Computed values

Within DFT (r2SCAN), an O atom (bonded to 1 In and 3 Zn; 2.69 Å from the defect) at interstitial H (charge -1; as H on metal; nearest metals In at 1.9 Å, In at 2.1 Å, Zn at 2.7 Å, Zn at 2.9 Å and In at 3.1 Å) in amorphous mixed oxide of indium, gallium and zinc in the atomic proportions 5:1:6 (remark: such values missed their lab check; a learned potential made the glass; usually not the lowest form at this charge) is found to have a quadrupole coupling C_Q of ¹⁷O of 1.78 MHz and a field-gradient asymmetry η of 0.78.

An O atom (bonded to 3 In; 3.80 Å from the defect) at interstitial H (charge -1; as a hydroxyl; nearest metals In at 2.8 Å, In at 2.8 Å, In at 3.0 Å, In at 3.0 Å and In at 3.2 Å) in amorphous In-Ga oxide (In:Ga = 2:1) was studied in DFT (r2SCAN) (remark: such values missed their lab check; a learned potential made the glass; metals trap two of the electrons, and in HSE06 such forms are almost never as stable as charge +1; includes a lasting rearrangement of the glass), where its quadrupole coupling C_Q of ¹⁷O equals 4.33 MHz and its field-gradient asymmetry η equals 0.72.

An O atom (bonded to 2 Ga and 1 Zn at 1.81 to 2.01 Å) in amorphous gallium zinc oxide with an atomic Ga:Zn ratio of 2:1 (no defects, quench #4) was studied in LAK on r2SCAN geometries (remark: such values missed their lab check; a learned potential made the glass), where its quadrupole coupling C_Q of ¹⁷O equals 4.80 MHz.

An O atom (bonded to 2 Ga and 1 Zn; 3.46 Å from the defect) at an O vacancy (charge 0; the missing O was bonded to 3 Ga; nearest metals Ga at 1.5 Å, Ga at 1.8 Å, Ga at 2.4 Å, Zn at 3.2 Å and Ga at 3.5 Å) in amorphous Ga-Zn oxide (Ga:Zn = 5:1) was studied in HSE06 on r2SCAN geometries (remark: such values missed their lab check; a learned potential made the glass), where its quadrupole coupling C_Q of ¹⁷O equals 5.97 MHz.

An O atom (bonded to 1 In and 3 Zn at 1.96 to 2.28 Å) in amorphous indium zinc oxide with an atomic In:Zn ratio of 1:2 (no defects, quench #6) was studied in r2SCAN with semicore states (remark: such values missed their lab check; a learned potential made the glass), where its quadrupole coupling C_Q of ¹⁷O equals -1.29 MHz.

An O atom (bonded to 2 Ga and 1 Zn; 2.85 Å from the defect) (the higher in coupling of 2 such) at interstitial H (charge -1; as a hydroxyl; nearest metals Zn at 2.5 Å, Ga at 2.5 Å, Zn at 2.6 Å, Ga at 2.7 Å and Zn at 2.8 Å) in amorphous mixed oxide of indium, gallium and zinc in the atomic proportions 1:1:2 was studied in DFT (r2SCAN) (remark: such values missed their lab check; a learned potential made the glass; metals trap two of the electrons, and in HSE06 such forms are almost never as stable as charge +1; includes a lasting rearrangement of the glass), where its quadrupole coupling C_Q of ¹⁷O equals 5.99 MHz and its field-gradient asymmetry η equals 0.18.

Within DFT (r2SCAN), an O atom (neighbours Ga at 1.83 Å (which has 4 O), Ga at 1.96 Å (4 O), Zn at 1.98 Å (4 O); 2.56 Å from the defect) at an O vacancy holding one H (charge +1; as H on metal; the missing O was bonded to 2 Ga and 1 Zn; nearest metals Zn at 1.6 Å, Ga at 1.7 Å, Ga at 3.1 Å, Ga at 3.1 Å and Ga at 3.3 Å) in amorphous mixed oxide of indium, gallium and zinc in the atomic proportions 1:4:1 (remark: such values missed their lab check; a learned potential made the glass) is found to have a quadrupole coupling C_Q of ¹⁷O of 5.20 MHz and a field-gradient asymmetry η of 0.23.

An O atom (bonded to 4 Zn; 3.17 Å from the defect) at an O vacancy (charge 0; the missing O was bonded to 4 Zn; nearest metals Zn at 1.6 Å, Zn at 1.7 Å, Zn at 1.7 Å, Zn at 2.0 Å and Zn at 3.1 Å) in amorphous gallium zinc oxide with an atomic Ga:Zn ratio of 1:5 was studied in DFT (r2SCAN) (remark: such values missed their lab check; a learned potential made the glass), where its quadrupole coupling C_Q of ¹⁷O equals -2.27 MHz and its field-gradient asymmetry η equals 0.71.